Calculations on orthorhombic Fe3CoPtNi3 (#69) with HSE (remark: doubtful: the cell isn't fully relaxed) yield a ΔH_f of -0.32 eV/atom.
Calculations on a (11-20) film of BaCu2Al (about 13 Å thick (on the ordered crystal's own axes), with Sr for the outermost Ba) with GGA-PBEsol yield a workfunction of 3.63 eV.
With HSE, we obtain for the (100) surface of FePt2Ga (I4/mmm) (7.8 Å film) (remark: doubtful: the cells may be in different spin or electronic states, so their differences needn't come from the stated change) a total magnetic moment per atom of 0.99 μB per atom.
Calculations on B4CO4 (I-4) with GGA-PBEsol yield a directional harmonic mean hole mass ⟨1/m_h*⟩⁻¹ of 1.737 m_0, a Voigt–Reuss–Hill shear modulus of 222.0 GPa, a Hill Young's modulus E_H of 517.6 GPa, an elastic modulus C11 of 493.2 GPa and an elastic modulus C12 of 159.1 GPa.
With PBEsol+DMFT, we obtain for layered LiMoO2 (#166) a maximum long-time d-shell magnetic moment in the paramagnetic phase of 0.140 Bohr magnetons, a highest instantaneous on-site magnetic moment of the d electrons of 1.623 Bohr magnetons and an effective mass enhancement of 1.162.
Calculations on a (110)-oriented tetragonal Sc5Ag4Zn surface (#123) (thickness t = 9.5 Å) with HSE yield a calculated electronic band gap of 0.00 eV.
With r²SCAN, we obtain for a (110)-oriented tetragonal TiVC surface (#109) (thickness t = 6.4 Å) an average nearest-neighbor distance ⟨d_NN⟩ of 1.998 Å, a film thickness t from the outermost nuclear positions of 4.581 Å and a shortest interatomic contact of 1.935 Å.
With LDA (VWN), we obtain for the (100) surface of SrRh2Bi2 (P21/m) (9.6 Å film) a density of states within about 0.2 eV of the Fermi energy of 0.743 states/eV per atom.
Calculations on Mg incorporated on the Ag sublattice in tetragonal Ag2CuSbSe4 (#121) (1 in every 8 substituted) with DFT-LDA yield a density of states within about 0.4 eV of the Fermi energy of 0.366 states/eV per atom.
With HSE, we obtain for W incorporated on the Zr sublattice in tetragonal ZrPdAg (#129) (1 in every 8 substituted) a density of states within about 0.4 eV of the Fermi energy of 0.322 states/eV per atom.
Calculations on Pd incorporated on the Ti sublattice in A15 Ti3Ir (#223) (1 in every 24 substituted) with r2SCAN-L (remark: doubtful: it includes the strain energy of another functional's geometry) yield a substitution energy of -0.59 eV.
Calculations on the (100) surface of ScGeSe (P4/nmm) (9.2 Å film) with r²SCAN yield a workfunction of 4.22 eV.